DFT results

compound & system & method & remark & result \\
\hline
H interstitial near the Ge(001) interface with Al2O3 & 3.9 Å into Ge, measured from interface 1, the upper (001) Ge face in contact with Al2O3, 2 Ge bonds (q = +1), 1 Ge bonds (q = -1) & HISS & one site in one model; a metastable level in HSE06; the same calculation in HSE06 missed its lab check & defect level (+1/0) above EV of germanium 0.60 eV; defect level (0/-1) above EV of germanium 0.59 eV \\
regular Ge-Ge bond near the nitrogen-incorporated GeO2/Ge(001) interface & 1.1 Å into the Ge from interface 2, at a site bonded to 3 Ge + 1 N & r2SCAN & one site in one model; one charge is only metastable; the same calculation in HSE06 missed its lab check & defect level (+2/0) above EV of germanium -0.72 eV \\
Ge dangling bond back-bonded to three Ge atoms near the SiO2/Ge(001) interface & located in Ge, interface 2 at a distance of 1.0 Å & HSE06 & one site in one model; one charge is only metastable; this method failed its lab check on Si and SiC & defect level (+1/0) above EV of germanium -0.45 eV; defect level (0/-1) above EV of germanium -0.07 eV \\
O-vacancy–2H complex near the interface of a HfO2 overlayer on Ge(001) & 0.4 Å into amorphous HfO2 from interface 1, the upper Ge(001) face against HfO2 & r2SCAN & one site in one model; one charge is only metastable; includes a wider rearrangement of the stack; the same calculation in HSE06 missed its lab check & defect level (+1/0) above EV of germanium -0.15 eV \\